DFT results

Calculations on a pseudomorphic Pd monolayer on Cu(100) with GGA-PBEsol (remark: the added element's arrangement is assumed) yield a WF of 5.21 eV.